DFT results

TaNb₃P₄ [C2], (001)-plane biaxial strain: -3% by PET-OMat-S (machine-learned potential) → V/N 15.3 Å^3/atom